{"compound": "Al(CH3CH(CH2)CH3)2(iPr-amd) adsorbed on Al/Cu-terminated η2-CuAl(001) (axes b < c < a)", "system": "iPr-amd: N,N'-diisopropylacetamidinate", "method": "detailed balance with unit sticking on r²SCAN+rVV10//rev-vdW-DF2", "remark": "the same calculation in rev-vdW-DF2 missed its lab check on binding energies; some starts fell apart, so it may be short-lived", "desorption rate constant at 200 °C, log10(k/s⁻¹)": 6.9, "desorption rate constant at 300 °C, log10(k/s⁻¹)": 9.5, "desorption rate constant at 400 °C, log10(k/s⁻¹)": 11.3}
{"compound": "RuO2 adsorbed on the Al/Ru-terminated RuAl(110) surface", "method": "detailed balance with unit sticking on r²SCAN+rVV10//rev-vdW-DF2", "remark": "the same calculation in rev-vdW-DF2 missed its lab check on binding energies; the slab's lower magnetic state isn't used", "desorption rate constant at 200 °C, log10(k/s⁻¹)": -42.3, "desorption rate constant at 300 °C, log10(k/s⁻¹)": -31.8, "desorption rate constant at 400 °C, log10(k/s⁻¹)": -24.5}